Computed values

formula & space group & case & functional & remark & substitution energy E_sub [eV] \\
\hline
ordered PtS0.25Se1.75 & Pm & Fe incorporated on the Pt sublattice (Fe_Pt) (site 3 of 3), 1 in 8 & SevenNet-l3i5 (machine-learned potential) & doubtful: it includes the strain energy of another functional's geometry & 0.58 \\